| formula | space group | functional | thermal expansion at 300 K (a) [ppm/K] | thermal expansion at 300 K (b) [ppm/K] | thermal expansion at 300 K (c) [ppm/K] | measured |
|---|---|---|---|---|---|---|
| TiO | P-62m | r²SCAN+U | 7.5 | 7.5 | 11.7 | TiO (phase not stated): linear thermal expansion coefficient = 7.6 10⁻⁶/K |